- baddeleyite-type HfO₂, copper in an interstitial position, charge +3, atom: Hf with 7 O at 2.03 to 2.21 Å and 1 Cu at 2.58 Å, 2.6 Å from the defect: r2SCAN ground-state partial charge on hafnium from Bader analysis 2.61 e, Hf Bader charge variation ΔQ with respect to the perfect lattice -0.05 e